Computed values

Compound, System, Method, Wiberg bond index of the Ge–Ge bond to the leaving group, IAO atomic charge at the Ge centre [e], net atomic charge of the leaving Ge from IAO population analysis [e]
first transition state in the aqueous oxidation of the Ge-Ge bond of Ge(OH)F2-GeH3 (a cluster model of germanium) by HO2⁻, "3 further explicit waters, etchant at 1 mol/L, multistep oxidation; at this point: Ge-O forms and Ge-Ge breaks", ωB97M-V/SMD//B3LYP-D4, 0.89, 1.44, 0.31